{"formula": "Na₃CoO₂", "sg": "P4₂/mnm", "case": "(100)-oriented surface, t_film = 9.3 Å", "xc": "r2SCAN", "electron affinity [eV]": 1.66}
{"formula": "ordered In₀.₇₅Ga₀.₂₅P₀.₂₅As₀.₇₅", "sg": "Cm", "case": "(010)-oriented surface, t_film = 8.4 Å", "xc": "PBEsol+D3", "ionization potential [eV]": 4.99}
{"formula": "SnTaNbO₆", "sg": "Cm", "case": "Vac(O)[0] center (site 5 of 6), cell size N_atoms = 27", "xc": "r2SCAN", "calculated widest gap near the Fermi level [eV]": 1.667, "calculated gap between filled and empty levels [eV]": 1.667}
{"formula": "CoNi₃Al₄", "sg": "Cmmm", "case": "Zn(Al) center, 12.5% Zn substitution", "xc": "r2SCAN", "density of states within about 0.4 eV of the Fermi level [states/eV per atom]": 0.380, "spin polarisation near the Fermi level [%]": -3.05, "net spin moment of the cell [μB]": 2.639, "largest spin moment on one atom [μB]": 1.052}
{"formula": "CdSnGe₂O₆", "sg": "C2/c", "xc": "HISS", "mean electron mass [electron masses]": 0.88}
{"formula": "Ti₆MnP₂", "sg": "P31m", "xc": "r2SCAN", "density of states within about 0.4 eV of the Fermi level [states/eV per atom]": 0.962}
{"formula": "dizirconium silicide", "sg": "I4/mcm", "case": "Nb(Zr) center, 1 out of 16", "xc": "SCAN", "density of states within about 0.4 eV of the Fermi level [states/eV per atom]": 0.510}
{"formula": "Ga4AlAs4Sb", "sg": "R3m", "case": "neutral Al-on-Ga antisite (site 4 of 4), 30-atom cell, from the pure elements", "xc": "HSE06", "remark": "doubtful: it includes the strain energy of another functional's geometry", "defect formation energy [eV]": -0.31}
{"formula": "gadolinium aluminate", "sg": "Imma", "xc": "PBEsol", "lattice constant a [Å]": 5.225, "lattice constant b [Å]": 7.427, "lattice constant c [Å]": 5.278}
{"formula": "CaMgP₂Te₆", "sg": "R3", "xc": "r²SCAN+D3(BJ)", "volume [Å³ per atom]": 31.4}
{"formula": "Na₂MgAlF₇ weberite", "case": "S(F) center (next to 1 Al), 1 out of 28", "xc": "r2SCAN", "net spin moment of the cell [μB]": 1, "largest spin moment on one atom [μB]": 0.629}
{"formula": "gallium antimonide-I", "case": "S(Sb) center, 1 out of 16", "xc": "MACE-MPA-0 (machine-learned potential)", "substitution energy [eV]": -0.26}